{"formula": "H-passivated GaN(0001), except at the reaction site", "case": "reaction NH2* + H* → NH3(g) (recombinative desorption) at two neighbouring top atoms (In-NH2 and Ga-H), H on three top atoms in four, 1.05 nm² cell", "xc": "r2SCAN+rVV10", "remark": "the surface rearranged as it relaxed", "transition-state interatomic distance of the N–H bond made in the reaction [Å]": 1.50, "TS bond length of the Ga–H bond that is cleaved [Å]": 1.84, "TS bond length of the In–N bond that is cleaved [Å]": 3.48, "lower bound on ν‡ (imaginary mode, absolute value) [cm-1]": 1358}
{"formula": "bare Mo(110)", "case": "reaction aniline → NHPh* + H* (by N-H scission), 1.12 nm² cell", "xc": "r2SCAN+rVV10", "d_TS(N–H) of the bond cleaved in the reaction [Å]": 1.40, "lower limit on the imaginary-mode wavenumber at the TS [cm-1]": 1365, "ZPE contribution to the energy of the transition state measured from the separated reactants [eV]": -0.28}
{"formula": "clean (0001) facet of Ru", "case": "reaction aniline → NHPh* + H* (by N-H scission), 1.01 nm² cell", "xc": "r2SCAN+rVV10", "d_TS(N–H) of the bond cleaved in the reaction [Å]": 1.45, "lower limit on the imaginary-mode wavenumber at the TS [cm-1]": 1332, "ZPE contribution to the energy of the transition state measured from the separated reactants [eV]": -0.26}
{"formula": "α-cristobalite SiO2(101) slab with 4.9 single Si–OH groups per square nanometer of surface", "case": "reaction O-SiHCl2* + NH2 → O-SiCl2* + NH3 (hydrogen abstraction by a radical; following O-H* + SiHCl3 → O-SiHCl2* + HCl; the grafted Si is bonded to one O of the surface), 1.63 nm² cell", "xc": "r2SCAN+rVV10", "TS bond length of the new N-H bond [Å]": 1.58, "TS bond length of the scissile Si-H bond [Å]": 1.55, "imaginary wavenumber of the transition state (lower limit) [cm-1]": 367}
{"formula": "otherwise H-covered AlN(0001)", "case": "reaction NH2* + H* → NH3(g) (recombinative desorption) at two neighbouring top atoms (Al-NH2 and Al-H), H on three top atoms in four, 1.00 nm² cell", "xc": "r2SCAN+rVV10", "remark": "the surface rearranged as it relaxed", "TS bond length of the new N-H bond [Å]": 1.41, "TS bond length of the scissile Al-H bond [Å]": 2.18, "TS bond length of the scissile Al-N bond [Å]": 1.86, "imaginary wavenumber of the transition state (lower limit) [cm-1]": 1325}
{"formula": "HfO2(-111) (monoclinic, hydroxylated, terminal OH 2.3/nm², bridging OH 2.3/nm²)", "case": "reaction Hf(NMe2)4 → HfC6H18N3* + C2H6N(H)* (in which the surface's O-H bond parts, with what it took from the surface in brackets; Hf(NMe2)4 = tetrakis(dimethylamido)hafnium), 1.31 nm² cell", "xc": "r2SCAN+rVV10", "d_TS(N–H) of the bond formed in the reaction [Å]": 1.47, "d_TS(O–H) of the bond cleaved in the reaction [Å]": 1.08, "lower limit on the imaginary-mode wavenumber at the TS [cm-1]": 282}
{"formula": "bare GaN(10-10)", "case": "etch step *NH2 + *NH → *N + NH3(g) (NH3 forming from NH2 and a neighbouring NH; once the site has reacted with 3 HCl), 0.99 nm² cell", "xc": "r2SCAN+rVV10", "N-H distance at the transition state (a bond that the reaction forms) [Å]": 1.32, "scissile N–H bond length in the transition structure [Å]": 1.43, "N-Ga distance at the transition state (a bond that the reaction breaks, shorter of two) [Å]": 2.00, "N-Ga distance at the transition state (a bond that the reaction breaks, longer of two) [Å]": 2.72, "lower bound for the imaginary wavenumber at the transition state [cm-1]": 1573}
{"formula": "H-passivated Al0.25Ga0.75N(0001), except at the reaction site", "case": "reaction NH2* + H* → NH3(g) (recombinative desorption) at two neighbouring top atoms (Ga-NH2 and Ga-H), H on three top atoms in four, 1.04 nm² cell", "xc": "r2SCAN+rVV10", "remark": "one random arrangement of the alloy; the surface rearranged as it relaxed", "transition-state interatomic distance of the N–H bond made in the reaction [Å]": 1.43, "TS bond length of the Ga–H bond that is cleaved [Å]": 1.81, "TS bond length of the Ga–N bond that is cleaved [Å]": 1.93, "lower bound on ν‡ (imaginary mode, absolute value) [cm-1]": 1192}